Calculated properties

ScInN2 (Cmmm), 1 + 1 superlattice by HSE06 -> mean interatomic distance between scandium and its 4 nearest neighbouring atoms 2.100 Å